Relaxed structures from a DFT study of these cases:
- an O vacancy with added H near the interface of SiO2 on the polar faces of GaN
- an O vacancy near the interface of SiO2 on the polar faces of GaN

They can include metastable forms and reference structures, such as a clean host or a free molecule. Learned potentials proposed many of the starting structures, and made any amorphous part.

A periodic cell (Ga79H7N75O72Si33, charge -1), relaxed in r2SCAN:
266
Lattice="11.4786 0 0 -0.4415 11.4701 0 0.483 -0.349 25.1699" pbc="T T T"
N 2.31 8.874 0.352
N 8.488 7.255 0.498
N 4.607 11.16 0.579
N 9.412 4.227 0.667
N 6.28 4.928 0.696
N 3.264 5.802 0.652
N 0.135 6.524 0.691
N 5.442 8.063 0.682
N 1.912 0.515 0.812
N 1.042 3.521 0.812
N 10.732 9.621 0.803
N 7.743 10.403 0.814
N 10.335 1.232 0.868
N 7.226 1.966 0.856
N 4.152 2.773 0.94
Ga 4.073 9.404 1.212
Ga 8.052 5.473 1.269
Ga 1.882 7.118 1.255
Ga 10.288 7.792 1.269
Ga 1.049 10.143 1.312
Ga 6.779 0.162 1.386
Ga 3.739 0.935 1.358
Ga 9.004 2.476 1.427
Ga 2.794 4.03 1.419
Ga 11.148 4.783 1.357
Ga 5.048 6.237 1.377
Ga 7.252 8.604 1.353
Ga 0.581 1.752 1.49
Ga 5.923 3.232 1.508
Ga 9.476 10.941 1.49
N 8.093 5.537 3.235
N 1.931 7.091 3.209
N 10.282 7.821 3.23
N 4.119 9.36 3.186
N 6.785 0.165 3.325
N 3.711 0.935 3.309
N 2.803 4.029 3.332
N 11.178 4.766 3.296
N 5.024 6.298 3.288
N 7.225 8.581 3.274
N 1.054 10.115 3.252
N 0.614 1.723 3.393
N 8.987 2.479 3.361
N 5.913 3.236 3.408
N 9.448 10.892 3.397
Ga 3.249 5.819 3.944
Ga 0.152 6.565 3.907
Ga 5.445 8.096 3.928
Ga 2.379 8.859 3.928
Ga 1.942 0.424 3.968
Ga 10.322 1.214 4.034
Ga 7.232 1.945 4.018
Ga 4.128 2.726 3.994
Ga 1.034 3.518 3.995
Ga 9.409 4.276 3.972
Ga 6.356 5.036 3.991
Ga 8.543 7.298 3.95
Ga 10.772 9.588 3.957
Ga 7.672 10.364 3.99
Ga 4.577 11.123 3.962
N 1.933 0.421 5.897
N 7.228 1.952 5.939
N 4.131 2.731 5.921
N 1.042 3.502 5.909
N 9.41 4.272 5.906
N 6.352 5.038 5.919
N 3.273 5.81 5.868
N 0.169 6.563 5.854
N 8.546 7.307 5.894
N 5.471 8.088 5.877
N 2.391 8.866 5.868
N 10.783 9.599 5.891
N 7.681 10.361 5.924
N 4.588 11.126 5.904
N 10.33 1.201 5.956
Ga 2.804 4.033 6.542
Ga 11.188 4.772 6.537
Ga 1.945 7.079 6.51
Ga 10.313 7.829 6.548
Ga 6.799 0.166 6.582
Ga 3.689 0.932 6.556
Ga 0.634 1.709 6.589
Ga 8.995 2.478 6.582
Ga 5.91 3.248 6.572
Ga 8.103 5.538 6.617
Ga 5.031 6.31 6.577
Ga 7.233 8.583 6.586
Ga 4.154 9.347 6.576
Ga 1.057 10.121 6.583
Ga 9.46 10.869 6.583
N 1.971 7.08 8.425
N 6.814 0.169 8.517
N 3.688 0.937 8.482
N 0.662 1.71 8.517
N 8.997 2.463 8.502
N 5.914 3.252 8.505
N 2.799 4.05 8.453
N 11.182 4.758 8.457
N 5.05 6.308 8.522
N 10.306 7.827 8.483
N 7.247 8.585 8.536
N 4.177 9.343 8.529
N 1.066 10.124 8.531
N 9.485 10.86 8.516
N 8.089 5.529 8.57
Ga 0.202 6.552 9.024
Ga 4.106 2.755 9.059
Ga 4.587 11.169 9.122
Ga 10.365 1.204 9.151
Ga 7.233 1.965 9.169
Ga 1.05 3.513 9.172
Ga 9.436 4.233 9.17
Ga 3.27 5.808 9.164
Ga 8.562 7.311 9.217
Ga 5.509 8.06 9.225
Ga 2.382 8.835 9.152
Ga 10.797 9.579 9.214
Ga 7.722 10.374 9.195
Ga 1.948 0.435 9.27
Ga 6.313 5.012 9.257
N 4.055 2.784 10.933
N 0.257 6.567 10.889
N 10.381 1.2 11.033
N 7.196 1.965 11.11
N 1.023 3.568 11.098
N 9.419 4.2 11.106
N 3.302 5.826 11.068
N 2.433 8.827 11.093
N 7.769 10.378 11.124
N 4.588 11.19 11.069
N 8.557 7.285 11.195
N 5.531 8.078 11.24
N 10.836 9.508 11.197
N 1.986 0.421 11.269
N 6.263 4.98 11.266
Ga 4.185 9.394 11.493
Ga 11.186 4.858 11.628
Ga 6.838 0.168 11.736
Ga 3.768 1.066 11.732
Ga 5.777 3.124 11.717
Ga 10.396 7.652 11.668
Ga 9.573 10.904 11.735
Ga 9.024 2.384 11.751
Ga 2.787 4.055 11.752
Ga 8.077 5.452 11.774
Ga 1.951 7.03 11.776
Ga 7.314 8.641 11.911
Ga 1.121 10.078 11.887
Ga 0.597 1.778 12.035
Ga 4.953 6.299 11.973
O 10.693 5.984 13.115
O 4.909 1.985 13.186
H 2.906 4.053 13.272
H 1.775 6.87 13.281
O 6.031 11.09 13.406
O 8.792 1.8 13.465
O 10.09 11.222 13.457
O 8.199 5.291 13.569
O 1.374 9.602 13.624
O 7.424 8.885 13.727
O 4.747 6.394 13.811
Si 9.63 5.51 14.256
Si 9.602 0.72 14.362
Si 6.905 10.241 14.462
Si 4.92 2.331 14.788
O 6.012 3.551 14.897
Si 2.248 9.413 14.938
O 10.073 4.149 14.992
O 3.069 8.019 15.044
O 3.347 10.619 14.985
Si 3.862 6.61 15.145
O 8.107 11.161 15.078
O 3.459 2.814 15.287
O 2.764 5.397 15.326
O 9.614 6.731 15.334
O 10.468 1.543 15.482
O 5.364 1.087 15.725
O 0.918 3.383 15.701
O 5.843 10.014 15.69
Si 10.824 3.06 15.914
Si 2.434 3.912 15.888
Si 4.58 10.983 15.969
O 7.324 5.736 16.065
Si 6.732 4.21 16.187
O 1.35 9.523 16.273
Si 8.471 6.845 16.449
O 4.719 6.665 16.577
O 7.848 3.18 16.728
O 8.082 8.414 16.664
O 10.334 9.873 16.894
O 5.587 4.325 17.338
O 10.302 3.215 17.479
O 2.619 3.976 17.481
Si 0.343 9.569 17.491
Si 8.855 9.578 17.493
O 4.115 10.744 17.509
O 7.88 10.843 17.746
Si 5.206 5.81 17.883
O 9.05 6.401 17.901
Si 8.777 3.088 18.056
O 0.385 8.142 18.292
O 0.805 10.755 18.527
O 6.531 6.305 18.744
O 8.495 1.715 18.86
Si 2.645 4.761 18.865
O 3.992 5.67 18.948
Si 4.747 -0.224 19.025
Si 7.866 0.24 19.041
O 9.231 9.112 19.017
O 8.329 4.261 19.107
O 1.353 5.727 19.055
Si 8.08 5.866 19.081
O 6.275 0.252 19.226
O 3.845 1.109 19.249
Si 0.913 7.216 19.505
O 2.661 3.57 19.949
O 3.895 10.014 20.039
Si 1.081 -0.256 20.076
O 2.244 7.898 20.131
Si 3.009 2.037 20.283
Si 9.311 10.034 20.35
O 1.585 1.247 20.417
O 8.013 10.99 20.385
O 8.563 6.513 20.488
O 10.562 11.051 20.459
O 11.204 7.056 20.627
Si 2.756 9.227 20.891
O 1.489 10.222 21.032
Si 9.743 7.303 21.266
O 9.426 8.88 21.466
O 3.949 2.221 21.594
O 5.3 0.074 22.36
O 3.137 8.714 22.417
Si 4.816 1.546 22.759
O 9.695 6.763 22.832
O 5.003 4.717 23.378
O 2.407 5.476 23.416
O 5.563 8.948 23.37
O 6.016 2.369 23.483
O 11.148 4.601 23.523
O 9.804 2.268 23.577
O 8.42 4.466 23.595
O 7.006 6.576 23.632
O 0.9 7.829 23.567
O 7.76 -0.265 23.747
O 1.117 1.248 23.707
Si 2.187 8.765 23.748
O 8.238 8.651 23.812
O 1.757 10.321 23.767
Ga 5.568 10.721 23.783
O 9.9 10.673 23.771
O 3.684 1.202 23.928
Ga 6.649 4.084 23.923
Ga 0.703 6.033 23.904
H 4.45 6.963 23.88
Si 8.572 7.074 23.943
Si 9.842 3.803 24.02
Ga 10.858 0.914 24.077
Si 3.821 5.455 24.082
Si 5.864 7.626 24.125
Si 2.337 0.38 24.237
Si 8.443 10.193 24.218
H 7.689 1.588 25.001
H 1.501 3.089 24.961
H 11.152 9.36 24.955
H 4.711 2.423 25.095

A periodic cell (Ga79H7N75O72Si33, charge +2, net moment 1 μB), relaxed in r2SCAN:
266
Lattice="11.4786 0 0 -0.4415 11.4701 0 0.483 -0.349 25.1699" pbc="T T T"
N 2.324 8.825 0.365
N 8.516 7.143 0.463
N 5.527 8.062 0.569
N 4.578 11.123 0.597
N 9.439 4.182 0.724
N 6.287 4.917 0.68
N 3.224 5.754 0.694
N 0.137 6.517 0.7
N 1.898 0.481 0.798
N 1.028 3.475 0.849
N 10.725 9.586 0.803
N 7.735 10.367 0.835
N 10.317 1.187 0.854
N 7.219 1.942 0.875
N 4.142 2.721 0.982
Ga 4.106 9.331 1.177
Ga 8.057 5.414 1.345
Ga 5.014 6.252 1.285
Ga 1.897 7.065 1.264
Ga 10.288 7.754 1.282
Ga 7.299 8.538 1.349
Ga 1.045 10.11 1.321
Ga 6.763 0.133 1.4
Ga 3.712 0.893 1.398
Ga 11.177 4.77 1.39
Ga 0.561 1.708 1.493
Ga 9.002 2.423 1.455
Ga 5.906 3.209 1.497
Ga 2.788 3.992 1.457
Ga 9.469 10.902 1.49
N 5.01 6.271 3.236
N 1.914 7.055 3.23
N 10.268 7.781 3.243
N 4.117 9.308 3.163
N 6.764 0.127 3.333
N 3.69 0.889 3.337
N 11.171 4.737 3.322
N 8.079 5.492 3.273
N 7.228 8.533 3.268
N 1.044 10.077 3.255
N 0.594 1.681 3.4
N 8.973 2.439 3.383
N 5.891 3.207 3.404
N 2.786 3.983 3.37
N 9.436 10.853 3.4
Ga 3.243 5.783 3.936
Ga 0.144 6.532 3.928
Ga 5.437 8.047 3.911
Ga 2.372 8.818 3.924
Ga 1.92 0.383 3.982
Ga 10.306 1.171 4.044
Ga 7.204 1.913 4.016
Ga 4.109 2.688 4.009
Ga 1.019 3.476 4.01
Ga 9.405 4.235 3.988
Ga 6.317 5.008 3.983
Ga 8.534 7.262 3.968
Ga 10.76 9.549 3.956
Ga 7.657 10.324 3.98
Ga 4.559 11.072 3.962
N 1.906 0.38 5.916
N 7.188 1.917 5.938
N 4.096 2.692 5.944
N 1.012 3.46 5.928
N 9.388 4.242 5.919
N 6.316 5.005 5.916
N 3.25 5.767 5.875
N 0.144 6.522 5.879
N 8.523 7.273 5.906
N 5.443 8.048 5.87
N 2.368 8.829 5.873
N 10.765 9.557 5.894
N 7.652 10.322 5.918
N 4.56 11.084 5.908
N 10.301 1.162 5.972
Ga 1.926 7.038 6.511
Ga 6.769 0.127 6.575
Ga 3.666 0.89 6.561
Ga 0.609 1.672 6.587
Ga 8.953 2.449 6.556
Ga 5.873 3.218 6.568
Ga 2.768 3.997 6.561
Ga 11.165 4.73 6.552
Ga 8.066 5.504 6.608
Ga 4.999 6.274 6.58
Ga 10.29 7.791 6.555
Ga 7.201 8.546 6.579
Ga 4.129 9.306 6.575
Ga 1.033 10.078 6.586
Ga 9.431 10.817 6.562
N 1.941 7.039 8.432
N 6.776 0.131 8.52
N 3.655 0.894 8.502
N 0.62 1.662 8.532
N 8.933 2.447 8.473
N 5.857 3.224 8.504
N 2.731 4.006 8.494
N 11.152 4.709 8.485
N 5.002 6.268 8.532
N 10.277 7.791 8.495
N 7.208 8.55 8.533
N 4.141 9.306 8.536
N 9.447 10.804 8.499
N 8.043 5.499 8.561
N 1.03 10.084 8.552
Ga 10.281 1.166 9.035
Ga 0.173 6.515 9.021
Ga 7.174 1.939 9.143
Ga 4.061 2.721 9.069
Ga 4.556 11.123 9.13
Ga 1.921 0.388 9.241
Ga 0.989 3.455 9.203
Ga 9.384 4.213 9.152
Ga 3.228 5.767 9.188
Ga 8.524 7.276 9.209
Ga 5.471 8.021 9.218
Ga 2.35 8.787 9.152
Ga 10.759 9.535 9.222
Ga 7.685 10.334 9.179
Ga 6.272 4.98 9.256
N 10.242 1.177 10.908
N 3.993 2.751 10.948
N 0.231 6.513 10.885
N 7.131 1.945 11.085
N 9.362 4.197 11.089
N 3.236 5.76 11.105
N 2.386 8.791 11.096
N 7.748 10.358 11.121
N 4.542 11.144 11.102
N 0.908 3.426 11.221
N 8.518 7.259 11.178
N 5.492 8.043 11.231
N 10.796 9.478 11.248
N 1.936 0.396 11.294
N 6.217 4.951 11.266
Ga 4.14 9.337 11.495
Ga 11.111 4.838 11.632
Ga 6.805 0.15 11.711
Ga 3.759 1.039 11.747
Ga 0.443 1.566 11.716
Ga 8.926 2.404 11.683
Ga 5.726 3.11 11.729
Ga 10.354 7.588 11.689
Ga 9.544 10.897 11.695
Ga 2.729 3.994 11.797
Ga 8.02 5.444 11.786
Ga 1.905 6.992 11.8
Ga 7.28 8.605 11.891
Ga 1.099 10.021 11.92
Ga 4.914 6.266 11.984
O 10.62 6.043 13.082
O 10.941 0.299 13.206
O 4.896 2.01 13.198
H 2.762 3.933 13.319
H 1.7 6.918 13.308
O 8.905 1.949 13.438
O 6.179 11.248 13.44
O 8.159 5.325 13.58
O 7.424 8.901 13.685
O 1.442 9.714 13.663
O 4.764 6.426 13.808
Si 9.797 0.895 14.268
Si 9.586 5.571 14.266
Si 7.063 10.313 14.404
Si 4.945 2.383 14.805
O 8.47 11.093 14.773
O 6.021 3.616 14.892
O 3.531 10.6 14.938
O 10.102 4.218 14.961
O 3.077 8.04 15.031
Si 2.344 9.478 14.959
Si 3.891 6.648 15.152
O 3.474 2.84 15.295
O 2.803 5.43 15.302
O 9.608 6.788 15.337
O 10.542 1.649 15.489
O 5.42 1.157 15.739
O 0.946 3.466 15.659
O 6.081 10.183 15.705
Si 10.859 3.177 15.933
Si 2.467 3.962 15.885
Si 4.724 11.034 15.951
O 7.333 5.809 16.079
Si 6.742 4.278 16.188
O 1.47 9.666 16.3
Si 8.481 6.914 16.474
O 4.736 6.719 16.584
O 7.877 3.26 16.716
O 8.135 8.493 16.675
O 10.409 9.915 16.858
O 5.598 4.38 17.341
O 10.326 3.331 17.48
O 2.625 4.027 17.473
Si 0.405 9.606 17.476
Si 8.939 9.644 17.493
O 4.214 10.752 17.472
O 7.992 10.94 17.704
Si 5.211 5.86 17.896
O 9.051 6.474 17.931
Si 8.796 3.175 18.053
O 0.426 8.134 18.191
O 0.821 10.732 18.593
O 8.538 1.792 18.842
O 6.529 6.362 18.768
Si 2.644 4.8 18.863
O 3.983 5.72 18.948
Si 4.809 -0.18 18.979
Si 7.925 0.312 19.002
O 9.32 9.199 19.023
O 8.332 4.324 19.116
O 1.335 5.741 19.073
Si 8.078 5.925 19.103
O 6.331 0.299 19.189
O 3.871 1.124 19.212
Si 0.897 7.245 19.449
O 2.658 3.59 19.921
O 3.951 10.047 20.012
Si 1.104 -0.24 20.126
O 2.242 7.942 20.058
Si 3.029 2.062 20.238
O 1.622 1.26 20.424
Si 9.33 10.095 20.375
O 8.049 11.067 20.359
O 8.568 6.545 20.53
O 11.194 7.184 20.586
O 10.604 11.071 20.568
Si 2.769 9.26 20.777
O 1.546 10.244 21.083
Si 9.743 7.383 21.266
O 3.969 2.274 21.543
O 9.341 8.932 21.494
O 3.214 8.619 22.348
O 5.28 0.16 22.422
H 4.247 8.649 22.646
Si 4.778 1.652 22.761
O 9.803 6.848 22.845
O 5.353 8.853 23.345
O 5.932 2.597 23.433
O 5.002 5.245 23.426
O 2.44 5.874 23.418
O 7.102 6.498 23.519
O 9.806 2.293 23.597
O 11.248 4.606 23.593
O 0.855 7.972 23.56
O 1.068 1.073 23.654
O 8.607 4.681 23.722
O 2.123 10.331 23.72
O 9.778 10.62 23.747
O 7.651 -0.223 23.821
Si 2.229 8.733 23.804
O 7.867 8.689 23.833
Ga 5.467 10.745 23.831
O 3.634 1.332 23.924
Ga 6.476 4.293 23.936
Ga 0.704 6.144 23.91
Si 8.704 6.375 23.912
Si 6.442 7.902 24.048
Ga 10.807 0.847 24.063
Si 9.984 3.782 24.116
Si 3.574 4.993 24.105
Si 2.371 0.374 24.224
Si 8.327 10.198 24.244
H 7.691 1.569 25.02
H 1.53 3.081 24.996
H 11.138 9.293 24.953
H 4.626 2.382 25.137

A periodic cell (Ga79H7N75O72Si33, charge -1), relaxed in r2SCAN:
266
Lattice="11.4786 0 0 -0.4415 11.4701 0 0.483 -0.349 25.1699" pbc="T T T"
H 4.207 2.709 -0.002
N 2.28 8.871 0.394
N 8.471 7.238 0.52
N 4.598 11.11 0.6
N 9.367 4.215 0.708
N 6.237 4.918 0.734
N 3.217 5.79 0.723
N 0.12 6.5 0.719
N 5.431 8.047 0.678
N 10.703 9.589 0.841
N 7.724 10.383 0.845
N 1.882 0.472 0.867
N 10.307 1.202 0.922
N 7.208 1.947 0.897
N 0.943 3.458 0.897
N 4.151 2.673 1.015
Ga 1.902 7.063 1.233
Ga 4.066 9.345 1.194
Ga 2.765 3.986 1.289
Ga 7.998 5.463 1.261
Ga 4.959 6.234 1.335
Ga 10.264 7.754 1.26
Ga 7.197 8.576 1.327
Ga 1.024 10.1 1.329
Ga 6.753 0.137 1.38
Ga 3.725 0.864 1.374
Ga 8.98 2.46 1.442
Ga 11.111 4.768 1.372
Ga 0.551 1.704 1.539
Ga 5.893 3.216 1.514
Ga 9.448 10.909 1.507
N 4.082 9.325 3.212
N 6.747 0.134 3.347
N 2.76 3.974 3.32
N 11.136 4.74 3.335
N 8.055 5.511 3.258
N 4.987 6.269 3.306
N 1.884 7.061 3.253
N 10.244 7.79 3.253
N 7.186 8.553 3.284
N 1.017 10.076 3.289
N 3.672 0.884 3.354
N 8.948 2.451 3.398
N 5.872 3.208 3.439
N 9.412 10.858 3.431
N 0.576 1.677 3.453
Ga 3.206 5.763 3.895
Ga 0.119 6.537 3.903
Ga 8.5 7.273 3.933
Ga 5.404 8.054 3.908
Ga 2.345 8.814 3.926
Ga 1.909 0.378 3.978
Ga 10.279 1.182 4.037
Ga 7.183 1.915 4.007
Ga 4.072 2.698 3.967
Ga 1.011 3.491 3.975
Ga 9.369 4.256 3.965
Ga 6.306 5.015 3.971
Ga 10.737 9.548 3.95
Ga 7.628 10.327 3.972
Ga 4.541 11.08 3.959
N 1.891 0.38 5.934
N 4.075 2.695 5.94
N 0.994 3.466 5.924
N 9.364 4.248 5.923
N 6.302 5.006 5.93
N 3.224 5.762 5.873
N 0.12 6.526 5.887
N 8.5 7.281 5.905
N 5.421 8.054 5.894
N 2.348 8.831 5.898
N 10.743 9.56 5.909
N 7.632 10.326 5.934
N 4.545 11.089 5.931
N 10.279 1.166 5.986
N 7.17 1.916 5.95
Ga 3.652 0.898 6.546
Ga 8.932 2.456 6.54
Ga 5.851 3.219 6.544
Ga 2.75 3.997 6.537
Ga 11.146 4.733 6.523
Ga 1.907 7.034 6.49
Ga 10.266 7.791 6.537
Ga 9.41 10.82 6.549
Ga 6.752 0.13 6.568
Ga 0.592 1.678 6.56
Ga 8.048 5.512 6.589
Ga 4.974 6.272 6.553
Ga 7.181 8.548 6.566
Ga 4.109 9.31 6.569
Ga 1.013 10.078 6.575
N 1.928 7.038 8.428
N 6.763 0.132 8.532
N 3.643 0.897 8.507
N 0.604 1.664 8.526
N 8.918 2.448 8.474
N 5.842 3.222 8.502
N 2.719 4.005 8.491
N 11.138 4.71 8.476
N 4.986 6.268 8.53
N 10.259 7.793 8.497
N 7.194 8.552 8.541
N 9.431 10.806 8.505
N 8.031 5.505 8.562
N 4.125 9.309 8.552
N 1.014 10.084 8.558
Ga 10.266 1.169 9.017
Ga 0.159 6.515 8.994
Ga 7.16 1.942 9.132
Ga 4.048 2.723 9.058
Ga 9.371 4.215 9.128
Ga 2.333 8.786 9.137
Ga 4.543 11.125 9.123
Ga 1.907 0.39 9.218
Ga 0.978 3.458 9.174
Ga 6.26 4.979 9.23
Ga 3.213 5.766 9.169
Ga 8.508 7.279 9.199
Ga 5.457 8.019 9.202
Ga 10.745 9.538 9.206
Ga 7.67 10.335 9.172
N 10.233 1.176 10.901
N 3.986 2.751 10.948
N 0.222 6.514 10.865
N 7.124 1.946 11.087
N 9.355 4.195 11.072
N 3.226 5.758 11.098
N 2.37 8.788 11.091
N 7.737 10.358 11.126
N 4.533 11.142 11.112
N 0.903 3.426 11.205
N 8.507 7.262 11.185
N 5.483 8.04 11.233
N 1.927 0.397 11.289
N 6.214 4.946 11.252
N 10.79 9.478 11.251
Ga 4.125 9.331 11.479
Ga 11.105 4.834 11.599
Ga 6.794 0.15 11.708
Ga 3.745 1.038 11.737
Ga 0.439 1.573 11.688
Ga 8.92 2.406 11.671
Ga 5.718 3.11 11.722
Ga 10.348 7.59 11.664
Ga 9.536 10.897 11.685
Ga 2.719 3.993 11.789
Ga 8.015 5.439 11.765
Ga 1.893 6.99 11.782
Ga 7.267 8.61 11.893
Ga 1.094 10.024 11.914
Ga 4.913 6.256 11.955
O 10.638 6.019 13.063
O 10.937 0.289 13.2
O 4.881 2.023 13.21
H 2.732 3.937 13.314
H 1.684 6.92 13.292
O 8.929 1.974 13.437
O 6.633 -0.171 13.452
O 8.179 5.292 13.559
O 7.389 8.929 13.693
O 1.48 9.755 13.661
O 4.807 6.341 13.788
Si 9.602 5.561 14.24
Si 9.81 0.907 14.259
Si 7.056 10.347 14.415
Si 4.956 2.399 14.811
O 8.475 11.113 14.775
O 6.06 3.609 14.876
O 3.19 8.067 14.901
Si 2.387 9.471 14.946
O 10.124 4.231 14.975
O 3.527 10.637 14.999
Si 3.941 6.649 15.116
O 3.504 2.896 15.322
O 2.814 5.474 15.321
O 9.621 6.811 15.273
O 10.578 1.661 15.469
O 0.974 3.49 15.676
O 6.085 10.223 15.725
O 5.417 1.183 15.765
Si 10.887 3.186 15.935
Si 2.489 4.006 15.92
O 7.373 5.811 16.032
Si 4.725 11.063 16.011
Si 6.781 4.283 16.165
O 1.518 9.503 16.296
Si 8.517 6.92 16.437
O 4.792 6.754 16.536
O 7.906 3.262 16.705
O 8.175 8.497 16.652
O 10.49 9.847 16.86
O 5.628 4.411 17.304
O 10.352 3.326 17.477
O 2.632 4.08 17.505
Si 0.484 9.551 17.508
Si 9.007 9.625 17.487
O 4.23 10.775 17.525
O 8.099 10.951 17.684
Si 5.273 5.903 17.857
O 9.118 6.447 17.863
Si 8.821 3.176 18.051
O 0.501 8.129 18.304
O 0.926 10.753 18.52
O 6.605 6.404 18.686
O 8.572 1.793 18.832
Si 2.745 4.831 18.913
O 4.062 5.784 18.914
Si 8.008 0.29 19.003
O 9.35 9.158 19.006
Si 4.878 -0.221 19.065
O 8.357 4.34 19.089
Si 8.141 5.95 19.065
O 6.419 0.244 19.164
O 1.45 5.764 19.177
O 3.991 1.114 19.324
Si 0.989 7.259 19.588
O 2.884 3.616 19.945
Si 1.198 -0.188 20.052
O 4.04 10.001 20.054
O 2.279 8.002 20.212
O 1.628 1.356 20.274
Si 3.102 2.064 20.305
O 8.151 11.05 20.343
Si 9.429 10.069 20.355
O 8.614 6.597 20.456
O 10.694 11.063 20.45
O 11.242 7.094 20.651
Si 2.864 9.312 20.962
O 1.678 10.409 21.046
Si 9.784 7.335 21.308
O 9.498 8.922 21.469
O 3.886 2.185 21.703
O 5.413 0.118 22.331
O 3.186 8.828 22.494
Si 4.817 1.52 22.832
O 9.678 6.745 22.829
O 5.021 4.916 23.361
O 2.446 5.556 23.372
O 5.76 8.972 23.359
O 9.805 2.262 23.615
O 5.953 2.406 23.565
O 8.381 4.44 23.627
O 11.112 4.603 23.571
O 0.903 7.793 23.57
O 7.024 6.61 23.654
O 7.789 -0.221 23.812
O 1.144 1.246 23.752
Si 2.176 8.733 23.791
O 8.382 8.676 23.821
O 1.62 10.259 23.835
Ga 5.603 10.703 23.77
O 9.921 10.703 23.811
Ga 6.573 4.168 23.924
Ga 0.771 5.977 23.914
H 4.423 7.011 23.862
O 3.739 0.976 23.975
Si 8.562 7.092 23.953
Ga 10.877 0.933 24.123
Si 9.807 3.802 24.052
Si 3.579 4.637 24.083
Si 5.738 7.567 24.07
Si 8.462 10.208 24.246
Si 2.315 0.311 24.282
H 7.671 1.582 25.041
H 1.444 3.028 25.045
H 11.134 9.342 24.992
